Calculated properties

diamond cubic Si, sulfur–aluminum complex (SSi–AlSi), charge 0, spin 1/2, about Cs symmetry, nucleus: Si with 1 S at 2.30 Å and 3 Si at 2.34 to 2.38 Å, 4.16 Å from the atom with the most spin, mean of 2 alike
functional: DD-PBE0 on HSE06 geometries
local spin population from Voronoi analysis: 0.045 electrons